First-principles data

Q: What does RPBE give for oxygen interstitial at the asymmetric Σ33 grain boundary (-2 -13 5)/(-3 -3 2) in body-centered cubic molybdenum, 33.6° misorientation (number 18 of 90 candidate sites, most stable first, ranked by a machine-learned force field, solute areal density 0.72 nm⁻²) (remark: not checked against measurements)?
A: The segregation energy from its most stable site in bulk Mo (negative if bound) is -1.85 eV.